Computed values

| Crystal | Space group | System | Theory | Magnetic moment [μB per atom] |
|---|---|---|---|---|
| rutile nickel(IV) oxide | - | - | rVV10+SOC | 0.16 |
| VAg<sub>3</sub>F<sub>7</sub> | Cm | lattice parameters set to Ag<sub>3</sub>MnF<sub>7</sub> values | MS-PBEl | 0.09 |
| GaInMn<sub>2</sub>La<sub>6</sub>S<sub>14</sub> | P3 | magnetic ordering: ferromagnetic | HSE06 hybrid DFT | 0.42 |
| NiMoW<sub>2</sub> | Fm-3m | lattice parameters set to Ti<sub>2</sub>MoNi values | r2SCAN meta-GGA | 0.00 |